[r2SCAN meta-GGA] Sn₅O₂(PO₄)₂(001) in P-1, O-terminated, with O and P beneath: O surface-atom displacement along the outward normal, referenced to the slab center = -0.48 angstrom
[r2SCAN meta-GGA] Nd₂Zn₅Sn(001) in Cmcm, terminated by half a plane of NdZnSn, with Zn beneath: Zn surface-atom displacement along the outward normal, referenced to the slab center = -1.39 angstrom, Nd surface-atom displacement along the outward normal, referenced to the slab center = -0.16 angstrom, Sn surface-atom displacement along the outward normal, referenced to the slab center = -0.09 angstrom
[r2SCAN meta-GGA] Ca₃Ga₂P₄(110) in C2/c, P-terminated, with Ga beneath: P surface-atom displacement along the outward normal, referenced to the slab center = 0.15 angstrom
[r2SCAN meta-GGA] SrPd₂Al₉(110) in I4₁/amd, terminated by half a plane of SrAl, with 2 Al beneath: Sr surface-atom displacement along the outward normal, referenced to the slab center = -0.12 angstrom, Al surface-atom displacement along the outward normal, referenced to the slab center = -0.26 angstrom
[r2SCAN+rVV10] La₂OSe₂(100) in Pnma, Se-terminated, with La beneath: Se surface-atom displacement along the outward normal, referenced to the slab center = 0.08 angstrom
[r2SCAN meta-GGA] Sc5Si2Te in I4/mcm, (001) surface, ending in half a plane of Te over 2 Sc: Te surface-atom displacement along the outward normal, referenced to the slab center = -0.14 angstrom
[r2SCAN meta-GGA] scandium sesquisulfide (Sc₂S₃) in R-3, (0001) slab, terminated by half a plane of Sc, with 3 S beneath: Sc surface-atom displacement along the outward normal, referenced to the slab center = -0.43 angstrom
[r2SCAN+rVV10] cinnabar mercuric telluride(10-12), Te-terminated, with Hg₃Te beneath: Te surface-atom displacement along the outward normal, referenced to the slab center = 0.66 angstrom
[r2SCAN meta-GGA] Ba₄CaB₃N₆(100) in Im-3m, terminated by half a plane of Ba, with N beneath: Ba surface-atom displacement along the outward normal, referenced to the slab center = -0.09 angstrom
[r2SCAN meta-GGA] SmCuS₂(010) in P2₁/c, Sm-terminated, with S beneath: Sm surface-atom displacement along the outward normal, referenced to the slab center = -0.47 angstrom
[r2SCAN meta-GGA] W₃Mo(101) in Immm, terminated by half a plane of Mo, with W beneath: Mo surface-atom displacement along the outward normal, referenced to the slab center = -0.18 angstrom
[r2SCAN meta-GGA] NbRh in Pmma, (100) surface, ending in NbRh over NbRh: Nb surface-atom displacement along the outward normal, referenced to the slab center = 0.01 angstrom, Rh surface-atom displacement along the outward normal, referenced to the slab center = -0.12 angstrom
[r2SCAN meta-GGA] Cu₂GaF₆(001) in Pnnm, Cu-terminated, with 2 F beneath: Cu surface-atom displacement along the outward normal, referenced to the slab center = -1.20 angstrom
[r2SCAN meta-GGA] BiSc3S6 in P21/m, (10-1) surface, ending in S over Sc: S surface-atom displacement along the outward normal, referenced to the slab center = 0.28 angstrom
[r2SCAN meta-GGA] Ba3CrS5 in P63/mcm, (10-10) surface, ending in Ba over S: Ba surface-atom displacement along the outward normal, referenced to the slab center = -0.12 angstrom
[r2SCAN meta-GGA] barium metaantimonate (BaSb₂O₆) in P-31m, (10-11) slab, terminated by 2 O, with Sb beneath: O surface-atom displacement along the outward normal, referenced to the slab center = -0.06 angstrom
[r2SCAN+rVV10] BiOS(103) in I4/mmm, O-terminated, with S beneath: O surface-atom displacement along the outward normal, referenced to the slab center = -0.17 angstrom
[r2SCAN meta-GGA] Mo3Al2C in P4132, (110) surface, ending in 2 Mo over 2 Al: Mo surface-atom displacement along the outward normal, referenced to the slab center = -0.24 angstrom
[r2SCAN+rVV10] Bi₂In₂Te₅(10-10) in P-3m1, BiTe₂-terminated, with In₂Te beneath: Bi surface-atom displacement along the outward normal, referenced to the slab center = 0.43 angstrom
[r2SCAN meta-GGA] PtP₂O₆(001) in Pmna, terminated by half a plane of O, with 2 O and PtP₂ beneath: O surface-atom displacement along the outward normal, referenced to the slab center = 0.03 angstrom
[r2SCAN meta-GGA] L12 FePd₃(111) in Pm-3m, FePd₃-terminated, with FePd₃ beneath: Fe surface-atom displacement along the outward normal, referenced to the slab center = -0.16 angstrom, Pd surface-atom displacement along the outward normal, referenced to the slab center = 0.01 angstrom
[r2SCAN meta-GGA] Sc₂Te(101) in Pnma, Sc-terminated, with Sc, Te, Sc, Te and Sc beneath: Sc surface-atom displacement along the outward normal, referenced to the slab center = -0.04 angstrom
[r2SCAN+rVV10] wurtzite indium(III) antimonide(11-20) in P6₃mc, InSb-terminated, with InSb beneath: In surface-atom displacement along the outward normal, referenced to the slab center = -0.57 angstrom, Sb surface-atom displacement along the outward normal, referenced to the slab center = 0.26 angstrom
[r2SCAN meta-GGA] cryolite-type sodium hexafluorogallate(001), Na-terminated, with F beneath: Na surface-atom displacement along the outward normal, referenced to the slab center = -0.29 angstrom